According to MACE-MPA-0 (machine-learned potential), Al2PAs (R-3m) (remark: without LO-TO splitting) has a highest-frequency Γ mode without LO–TO splitting of 286 cm-1. At the r2SCAN level, orthorhombic Ta<sub>2</sub>O<sub>5</sub> (ditantalum pentoxide) (Cmmm) (initialized in the P2/m phase) (remark: without LO-TO splitting) shows a highest-frequency Γ mode without LO–TO splitting of 858 cm-1. At the PBE level, a two-dimensional crystal of SnGeSe<sub>2</sub> (uniaxial strain ε<sub>xx</sub> = +2%, x ∥ shortest lattice vector) (remark: without LO-TO splitting) shows a highest-frequency Γ mode without LO–TO splitting of 220 cm-1. According to PBE, CdZnTe2 (R3m) (remark: without LO-TO splitting) has a highest-frequency Γ mode without LO–TO splitting of 164 cm-1. According to PBE, cubic Cs<sub>2</sub>NaFeF<sub>6</sub> (remark: without LO-TO splitting) has a highest-frequency Γ mode without LO–TO splitting of 453 cm-1. At the LDA level, orthorhombic Mg<sub>3</sub>PAs (Pmm2) (remark: without LO-TO splitting) shows a highest-frequency Γ mode without LO–TO splitting of 374 cm-1. At the MACE-MPA-0 (machine-learned potential) level, rhombohedral ScInN<sub>2</sub> (R-3m) (remark: without LO-TO splitting) shows a highest-frequency Γ mode without LO–TO splitting of 555 cm-1. At the PBE level, GaTiTaO6 (P42nm) (remark: without LO-TO splitting) shows a highest-frequency Γ mode without LO–TO splitting of 808 cm-1.